Ru5Rh (No. 25), +4.5% uniaxial strain along [100] by DFT-r2SCAN -> volume 13.8 Å³ per atom
ordered Zn2Sn0.5Si0.5O4 (No. 82), -1.5% biaxial strain in the (110) plane, other dimensions held by PET-OMat-S (machine-learned potential) -> energy relative to the unstrained cell 4.722 meV/atom, mean in-plane stress, positive in tension -3.936 GPa